Crystal  Case  Functional  Y–Cl distance (center to ligand) [Å]  Interatomic distance d(Y-O) [Å]  Smallest Cl–Y–Cl bond angle [°]  Largest angle subtended at Y by two Cl atoms [°]  Smallest angle between Y–Cl and Y–O bonds at the same Y atom [°]  ∠(Cl–Y–O)_max [°]
gaseous YCl3(thf)  name: trichloro(tetrahydrofuran)yttrium  ωB97X-D3(BJ)  2.465  2.261  116  120  97  98